First-principles data

| formula | symmetry | functional | plasma frequency [eV] | rms Fermi velocity [×10⁵ m/s] | resistivity times mean free path [×10⁻¹⁶ Ω m²] | lowest plasma frequency [eV] | highest plasma frequency [eV] | resistivity times mean free path along best axis [×10⁻¹⁶ Ω m²] |
|---|---|---|---|---|---|---|---|---|
| La$_{6}$Co$_{3}$Te | P2$_{1}$/m | DFT (r2SCAN) | 1.73 | 2.18 | 38.8 | 1.27 | 2.26 | 25.6 |
| Pd$_{6}$BiSb$_{2}$ | P$\bar{6}$2m | DFT (r2SCAN) | 5.27 | 5.39 | 11.7 | 4.54 | 5.60 | 10.9 |